Computed values

Calculations on the (100) surface of Mn2Sb in P4/nmm (3.9 Å film) with GGA-PBEsol (remark: not the ground state) yield a density of states N(E) averaged over approximately EF ± 0.2 eV of 0.939 states/eV per atom, a degree of spin polarisation around EF of -33.25 % and a max. atomic spin moment ms of 3.274 μ_B. With GGA-PBE, we obtain for CaN2 in I4/mmm a density of states N(E) averaged over approximately EF ± 0.2 eV of 0.459 states/eV per atom and an average band velocity magnitude at EF of 5.326 10⁵ m/s. Calculations on a (1 1 0)-oriented tetragonal LaNi2SiGe surface in No. 107 (6.2 Å film) with LDA yield a density of states N(E) averaged over approximately EF ± 0.2 eV of 0.670 states/eV per atom. Calculations on a (1 0 0)-oriented tetragonal ZrCuSi2 surface in No. 129 (3.7 Å film) with GGA-PBEsol yield a density of states N(E) averaged over approximately EF ± 0.2 eV of 0.682 states/eV per atom. With GGA-PBEsol, we obtain for a (0001)-oriented rhombohedral Bi surface (15.5 Å film) (remark: doubtful) a density of states N(E) averaged over approximately EF ± 0.2 eV of 0.135 states/eV per atom. Calculations on the (010) surface of Hf4ZrN5 in Immm (9.1 Å film) with GGA-PBE (remark: doubtful) yield a density of states N(E) averaged over approximately EF ± 0.2 eV of 0.473 states/eV per atom. Calculations on ScNbS4 in P2/m with LDA yield a density of states N(E) averaged over approximately EF ± 0.2 eV of 0.144 states/eV per atom. Calculations on a (1 1 0)-oriented tetragonal TiCoNiAl surface in No. 99 (8.3 Å film) with GGA-PBE yield a density of states N(E) averaged over approximately EF ± 0.2 eV of 0.728 states/eV per atom. With GGA-PBEsol, we obtain for a (001) slab of Nb (about 10 Å thick, with Ta for the outermost Nb) a density of states N(E) averaged over approximately EF ± 0.2 eV of 0.885 states/eV per atom. With RPBE, we obtain for the (001) surface of rock-salt HfN in Fm-3m (11.3 Å film) a density of states N(E) averaged over approximately EF ± 0.2 eV of 0.309 states/eV per atom. Calculations on a (0 1 0)-oriented orthorhombic CoFe surface in No. 65 (4.0 Å film) with LDA yield a density of states N(E) averaged over approximately EF ± 0.2 eV of 1.032 states/eV per atom, a degree of spin polarisation around EF of -60.35 % and a max. atomic spin moment ms of 2.704 μ_B. Calculations on a (1 1 0)-oriented tetragonal CoNi2Cu2 surface in No. 139 (7.0 Å film) with GGA-PBEsol yield a density of states N(E) averaged over approximately EF ± 0.2 eV of 0.960 states/eV per atom, a degree of spin polarisation around EF of -64.25 % and a max. atomic spin moment ms of 1.847 μ_B. Calculations on orthorhombic ZrNiGe2 in No. 31 with GGA-PBE yield a density of states N(E) averaged over approximately EF ± 0.2 eV of 0.435 states/eV per atom. Calculations on a (1 1 1)-oriented cubic Co surface in No. 225 (18.3 Å film) with GGA-PBEsol yield a density of states N(E) averaged over approximately EF ± 0.2 eV of 1.076 states/eV per atom, a degree of spin polarisation around EF of -71.52 % and a max. atomic spin moment ms of 1.817 μ_B. Calculations on tetragonal CoAuAgGa in No. 99 with vdW-DF-C09 (remark: doubtful) yield a density of states N(E) averaged over approximately EF ± 0.2 eV of 0.518 states/eV per atom. Calculations on a two-dimensional crystal of hexagonal NbSeTe in No. 186 (2 layers) with PBE+rVV10L yield a density of states N(E) averaged over approximately EF ± 0.2 eV of 1.028 states/eV per atom. Calculations on the (0001) surface of Tl3Pb in P63/mmc (8.4 Å film) with LDA (remark: doubtful) yield a density of states N(E) averaged over approximately EF ± 0.2 eV of 0.424 states/eV per atom. Calculations on alpha-Zr in P63/mmc with revPBE yield a density of states N(E) averaged over approximately EF ± 0.2 eV of 1.028 states/eV per atom and an average band velocity magnitude at EF of 3.241 10⁵ m/s. With GGA-PBEsol, we obtain for a (1 0 0)-oriented tetragonal La2Ni2In surface in No. 127 (3.8 Å film) a density of states N(E) averaged over approximately EF ± 0.2 eV of 0.768 states/eV per atom. Calculations on a (1 1 1)-oriented cubic Fe3Ge surface in No. 221 (6.3 Å film) with r²SCAN (remark: doubtful) yield a density of states N(E) averaged over approximately EF ± 0.2 eV of 1.029 states/eV per atom and a degree of spin polarisation around EF of -42.26 %. Calculations on a (11-20) slab of NiAs (about 7 Å thick, with Co for the outermost Ni) with GGA-PBEsol yield a density of states N(E) averaged over approximately EF ± 0.2 eV of 0.627 states/eV per atom. Calculations on the (0001) surface of Cu2HfP2 in P-3m1 (18.3 Å film) with WC yield a density of states N(E) averaged over approximately EF ± 0.2 eV of 0.151 states/eV per atom. With GGA-PBE, we obtain for a (11-20)-oriented hexagonal ordered Sc2In0.5Ga0.5 surface in No. 187 (7.4 Å film) a density of states N(E) averaged over approximately EF ± 0.2 eV of 1.355 states/eV per atom. With LDA, we obtain for a (1 0 0)-oriented orthorhombic NiCo2Si6 surface in No. 71 (3.8 Å film) a density of states N(E) averaged over approximately EF ± 0.2 eV of 0.539 states/eV per atom. Calculations on a (1 1 0)-oriented cubic Mg2AuCd surface in No. 225 (9.4 Å film) with RPBE yield a density of states N(E) averaged over approximately EF ± 0.2 eV of 0.324 states/eV per atom. With LDA, we obtain for a (0 0 1)-oriented orthorhombic CuS surface in No. 63 (13.2 Å film) a density of states N(E) averaged over approximately EF ± 0.2 eV of 0.203 states/eV per atom. With r²SCAN, we obtain for Ag2GaSn in P-6m2 a density of states N(E) averaged over approximately EF ± 0.2 eV of 0.361 states/eV per atom. With GGA-PBEsol, we obtain for a (1 0 1)-oriented tetragonal In surface in No. 139 (8.1 Å film) (remark: doubtful) a density of states N(E) averaged over approximately EF ± 0.2 eV of 0.536 states/eV per atom. Calculations on a (0 0 1)-oriented orthorhombic Fe2Ni3 surface in No. 71 (19.0 Å film) with GGA-PBE yield a density of states N(E) averaged over approximately EF ± 0.2 eV of 0.950 states/eV per atom, a degree of spin polarisation around EF of -66.84 % and a max. atomic spin moment ms of 2.698 μ_B. With GGA-PBEsol, we obtain for a (0001)-oriented hcp Au surface (9.6 Å film) (remark: doubtful) a density of states N(E) averaged over approximately EF ± 0.2 eV of 0.298 states/eV per atom. With GGA-PBEsol, we obtain for a (1 1 0)-oriented orthorhombic TiGeSi surface in No. 22 (8.4 Å film) a density of states N(E) averaged over approximately EF ± 0.2 eV of 0.572 states/eV per atom. Calculations on orthorhombic PtPdGe2 in No. 31 with GGA-PBEsol yield a density of states N(E) averaged over approximately EF ± 0.2 eV of 0.278 states/eV per atom.